First-principles data

[rev-vdW-DF2] CdAsI (P2_1/m, #11), biaxially strained by +3% in the (001) plane, cell otherwise fixed: density of states within about 0.2 eV of the Fermi energy = 0.218 states/eV per atom
[HSE06] K2TlPO4 (Imm2), -1.5% biaxial strain in the (001) plane (remark: doubtful): conduction-band effective mass = 1.10 m_e
[r²SCAN] TaIr8 (I4/mmm): formation enthalpy = -0.3 eV/atom
[vdW-DF-cx] W3Se4 (P6_3/m, #176): formation enthalpy = 0.0 eV/atom
[HISS] 2H-niobium diselenide, uniaxial [11-20] strain of +2%: density of states within about 0.2 eV of the Fermi energy = 0.761 states/eV per atom
[r²SCAN] CaCu2Sn2 (C2/m, #12): theoretical E_g = 0.0 eV
[PBEsol] Li2PbF6 (R3) (remark: without LO-TO splitting): highest-frequency Γ mode without LO–TO splitting = 502 1/cm
[r²SCAN] MgAuSb (F-43m), +1% biaxial strain in the (001) plane: volume per atom = 23 Å3/atom
[PET-OMat-S (machine-learned potential)] Zr4CoNiGe2Si2 (Cm, #8): volume per atom = 17 Å3/atom
[BLYP] ScHf3Co8 (R3m): density of states within about 0.4 eV of the Fermi energy = 1.279 states/eV per atom
[DD-RSH-CAM] cubic cadmium selenide (F-43m, #216), uniaxial [111] strain of +2.25%: theoretical lowest direct bandgap = 1.476 eV [measured: unstrained CdSe (zincblende, F-43m): band gap 1.7 eV (300 K)]
[r2SCAN+rVV10] orthorhombic dichromium boride, biaxially strained by +2.4% in the (001) plane: density of states within about 0.4 eV of the Fermi energy = 0.779 states/eV per atom
[HSE06] GeSi2 (P-3m1, #164), biaxially strained by +1.2% in the (0001) plane: volume per atom = 21 Å3/atom
[PET-OMat-S (machine-learned potential)] Ir8Ni3 (C2/m), +0.75% uniaxial strain along [001]: volume per atom = 14 Å3/atom
[PBEsol] MgLa2Li3Al4 (P-4m2, #115): lowest optical phonon frequency at Γ (imaginary shown as negative) = 71.69 1/cm
[PBEsol] Ag2B2SSe3 (P1, #1), P1 configuration, 50% heteroatomic pairs: formation enthalpy = -0.1 eV/atom